Computed values

## BiCoMn2O6 (P-3m1)
r²SCAN+U+rVV10 results
remark: the magnetic order is undecided
net spin moment: 1.0 μB per atom